DFT results

When initially bare 4H-SiC(11-20) slab + 7.5 S nm⁻² (cell area 1.07 nm²) is calculated with r2SCAN+rVV10 (remark: from a provisional projection), the mean sulfur–silicon ICOHP for newly added sulfur bonded to 1 carbon and 1 silicon is -4.67 eV, the mean ICOBI bond order per S–Si bond for added S bonded to 1 C and 1 Si is 0.72, the mean ICOHP of S–C pairs for added S bonded to 1 C and 1 Si is -7.10 eV and the ⟨ICOBI⟩_S–C bond order for added S with 1 C and 1 Si neighbours is 0.96.